Computed values

When N_O-Sr_Hf in HfZrO4 (Pc) (polar o-phase, (001) planes stacked Hf/Zr/Hf/Zr, q = 0, spin state S = 1/2, O site with a first shell of 2 Hf + 1 Zr at d_avg = 2.11 Å, local symmetry ~C1) is calculated with PBEsol on HSE06 geometries, the net spin on all the Hf atoms is 0.01 electrons, the net spin on all the N atoms is 0.67 electrons, the net spin on all the O atoms is 0.31 electrons, the net spin on all the Sr atoms is 0.00 electrons and the net spin on all the Zr atoms is 0.00 electrons.
When the reaction O-AlMeCl* + N2O → O-AlCl(OMe)* + N2 (oxidant's insertion; following O-H* + AlMe2Cl → O-AlMeCl* + CH4; the grafted Al is bonded to one O and two OH of the surface) on hydroxylated α-Al2O3(0001), with 15.3 bridging OH per nm² (1.37 nm² cell) is calculated with HSE06-D3(BJ)//r2SCAN+rVV10, the lowest unoccupied level of the slab (after the step, with any gaseous product gone, relative to vacuum) is -1.15 eV.